[revTPSS] WSSe, P substituting for S in a sheet, 1 in 12 (remark: doubtful: it includes the strain energy of another functional's geometry): substitution energy = 1.91 eV
[vdW-DF-cx] TiSi₃C₄ [P3m1], substitutional nitrogen on the carbon site (site 4 of 4), 1 in 16 (remark: doubtful: it includes the strain energy of another functional's geometry): substitution energy = -1.88 eV
[PBEsol] AlGa₂As₃ [P2], substitutional silicon on the arsenic site (next to 2 Al and 2 Ga), 1 in 12 (remark: doubtful: it includes the strain energy of another functional's geometry): substitution energy = 1.69 eV
[PBE] LiC [Immm], Mg substituting for Li, 1 in 16 (remark: doubtful: it includes the strain energy of another functional's geometry): substitution energy = 1.37 eV
[PBEsol] SnGeSi [P-3m1], substitutional boron on the silicon site, 1 in 8: substitution energy = 1.25 eV
[PET-OMAD-S (machine-learned potential)] AlNbHfC [P-3m1], substitutional boron on the carbon site (next to 6 Hf), 1 in 8: substitution energy = 1.45 eV
[PET-OMAD-S (machine-learned potential)] Ge₉Si [Cm], substitutional gallium on the germanium site (site 3 of 9), 1 in 27: substitution energy = 0.04 eV
[MACE-MPA-0+D3(BJ) (machine-learned potential)] Pt₄Ti₄Ge₃Si [Amm2], substitutional hafnium on the titanium site (site 2 of 3), 1 in 8: substitution energy = -0.34 eV
[r2SCAN+rVV10] Mg2ZnO3 [P2/m], Al substituting for Zn, 1 in 8 (remark: doubtful: it includes the strain energy of another functional's geometry): substitution energy = -1.09 eV
[PET-MAD-S 1.6 (machine-learned potential)] scandium [Fm-3m], tantalum substitutional, 1 in 27: substitution energy = 0.73 eV
[PBEsol] InY₃N₄ [R-3m], substitutional zirconium on the yttrium site (site 1 of 2), 1 in 12: substitution energy = -0.13 eV
[SevenNet-l3i5 (machine-learned potential)] GeSb₂Se₂Te₂ [R3m], substitutional gallium on the germanium site, 1 in 4 (remark: doubtful: it includes the strain energy of another functional's geometry): substitution energy = -0.12 eV